Computed values

AuLaO₃ (Ama2, No. 40) by DFT (PBEsol) → bulk modulus 114 GPa